Ni4Rh3Ir4 (space group Immm)
functional: r2SCAN
average Bader charge of Ni: 0.23 e
average Bader charge of Rh: -0.05 e
average Bader charge of Ir: -0.20 e

Ca3Pt2Ag (space group Cmmm)
functional: r2SCAN
average Bader charge of Ca: 1.36 e
average Bader charge of Pt: -1.59 e
average Bader charge of Ag: -0.89 e

WRu2Pt (space group P4/mmm)
functional: r2SCAN
average Bader charge of W: 1.10 e
average Bader charge of Ru: -0.12 e
average Bader charge of Pt: -0.86 e

YPd2Sn2 (space group I4/mmm)
functional: r2SCAN
average Bader charge of Y: 1.75 e
average Bader charge of Pd: -0.79 e
average Bader charge of Sn: -0.08 e

Ba3SnAs4 (space group Pnma)
functional: r2SCAN+rVV10
average Bader charge of Ba: 1.32 e
average Bader charge of Sn: 0.60 e
average Bader charge of As: -1.14 e

TiV2PdN (space group P4/mmm)
functional: r2SCAN
average Bader charge of Ti: 1.51 e
average Bader charge of V: 1.08 e
average Bader charge of Pd: -1.73 e
average Bader charge of N: -1.93 e

Nb3V3Rh2 (space group Pmm2)
functional: r2SCAN
average Bader charge of Nb: 0.61 e
average Bader charge of V: 0.66 e
average Bader charge of Rh: -1.90 e

Sr3Pd3Al (space group C2/m)
functional: r2SCAN
average Bader charge of Sr: 1.29 e
average Bader charge of Pd: -1.70 e
average Bader charge of Al: 1.22 e

NbAgZn6 (space group P4/mmm)
functional: r2SCAN
average Bader charge of Nb: 0.74 e
average Bader charge of Ag: -0.35 e
average Bader charge of Zn: -0.06 e

RbSrNpCl6 (space group P-31c)
functional: r2SCAN+U
average Bader charge of Rb: 0.89 e
average Bader charge of Sr: 1.64 e
average Bader charge of Np: 2.12 e
average Bader charge of Cl: -0.78 e

YBiO4 (space group C2/c)
functional: r2SCAN
average Bader charge of Y: 2.30 e
average Bader charge of Bi: 2.57 e
average Bader charge of O: -1.22 e

Co2GeO4 (cobalt orthogermanate) (space group R-3m)
functional: r2SCAN+U
average Bader charge of Co: 1.42 e
average Bader charge of Ge: 2.43 e
average Bader charge of O: -1.32 e

SrIr (space group R-3m)
functional: r2SCAN+rVV10
average Bader charge of Sr: 1.02 e
average Bader charge of Ir: -1.02 e

Cu2Cd3Br8 (space group C2/m)
functional: r2SCAN+rVV10
average Bader charge of Cu: 0.51 e
average Bader charge of Cd: 1.07 e
average Bader charge of Br: -0.53 e

BaRhZnGa (space group R3m)
functional: r2SCAN
average Bader charge of Ba: 1.19 e
average Bader charge of Rh: -1.12 e
average Bader charge of Zn: -0.09 e
average Bader charge of Ga: 0.02 e

Sc4GaCSb (space group Cmcm)
functional: r2SCAN
average Bader charge of Sc: 1.55 e
average Bader charge of Ga: -2.06 e
average Bader charge of C: -2.26 e
average Bader charge of Sb: -1.90 e

KRhZnH6 (space group P312)
functional: r2SCAN
average Bader charge of K: 0.84 e
average Bader charge of Rh: 0.22 e
average Bader charge of Zn: 0.93 e
average Bader charge of H: -0.33 e

MgTi5S10 (space group P-1)
functional: r2SCAN
average Bader charge of Mg: 1.71 e
average Bader charge of Ti: 1.81 e
average Bader charge of S: -1.08 e

CsPdCr2O8 (space group P-3)
functional: r2SCAN
average Bader charge of Cs: 0.93 e
average Bader charge of Pd: 1.51 e
average Bader charge of Cr: 2.18 e
average Bader charge of O: -0.85 e

HfCo4Zn (space group F-43m)
functional: r2SCAN
average Bader charge of Hf: 1.58 e
average Bader charge of Co: -0.42 e
average Bader charge of Zn: 0.09 e

LaPtGe2 (space group Cmcm)
functional: r2SCAN
average Bader charge of La: 1.59 e
average Bader charge of Pt: -1.27 e
average Bader charge of Ge: -0.16 e

CH2ClI (space group Pna21)
functional: r2SCAN+rVV10
average Bader charge of C: -0.08 e
average Bader charge of H: 0.13 e
average Bader charge of I: 0.07 e
average Bader charge of Cl: -0.25 e

Sr4YIn5 (space group P4/mmm)
functional: r2SCAN
average Bader charge of Sr: 1.28 e
average Bader charge of Y: 1.46 e
average Bader charge of In: -1.31 e

TmMn12 (space group I-4m2)
functional: r2SCAN
average Bader charge of Tm: 1.56 e
average Bader charge of Mn: -0.13 e